HSE06+SOC predicts that conduction-band electrons in TiAsTe [Immm, orthorhombic] has a thermoelectric power at 600 K and a carrier density of 1e+18 cm⁻³ of 13 uV/K, a thermoelectric power at 600 K and a carrier density of 1e+19 cm⁻³ of 12 uV/K, a thermoelectric power at 600 K and a carrier density of 1e+20 cm⁻³ of 3 uV/K and a thermoelectric power at 600 K and a carrier density of 1e+21 cm⁻³ of -61 uV/K.